* tetragonal InGaP2(112) [zincblende (110)]/orthorhombic Bi2Al4O9(100): r2SCAN+rVV10 ideal work of separation (W_sep) 0.681 J/m^2, smallest cross-interface atomic separation 2.10 Å, interface dipole barrier 1.39 eV
* orthorhombic LaYO3(100)/cubic Xe(110), coincidence cell 2: r2SCAN+rVV10 ideal work of separation (W_sep) 0.215 J/m^2, smallest cross-interface atomic separation 3.49 Å, interface dipole barrier 0.614 eV
* hexagonal PdTe(10-10)/hexagonal NbN(10-10), coincidence cell 3: r2SCAN+rVV10 ideal work of separation (W_sep) 0.529 J/m^2, smallest cross-interface atomic separation 2.35 Å, work function of PdTe minus that of NbN -0.621 eV
* orthorhombic InS(101)/hexagonal InN(10-10): r2SCAN+rVV10 ideal work of separation (W_sep) 1.50 J/m^2, smallest cross-interface atomic separation 2.17 Å, interface dipole barrier 0.914 eV
* monoclinic MoTe2(001)/cubic HfN(100): r2SCAN+rVV10 ideal work of separation (W_sep) 1.51 J/m^2, smallest cross-interface atomic separation 2.85 Å, work function of MoTe2 minus that of HfN 2.53 eV
* cubic PdCu3(110)/orthorhombic NiSb2(010): r2SCAN+rVV10 ideal work of separation (W_sep) 2.62 J/m^2, smallest cross-interface atomic separation 2.49 Å, work function of PdCu3 minus that of NiSb2 -0.207 eV
* P-3m1 MgAl2C2(10-11) on P63mc ZnO(10-10): r2SCAN+rVV10 ideal work of separation (W_sep) 1.83 J/m^2, smallest cross-interface atomic separation 1.81 Å, interface dipole barrier -0.857 eV
* cubic AlAs(110)/rhombohedral CaSnF6(01-12): r2SCAN+rVV10 ideal work of separation (W_sep) 0.755 J/m^2, smallest cross-interface atomic separation 1.85 Å, interface dipole barrier 0.427 eV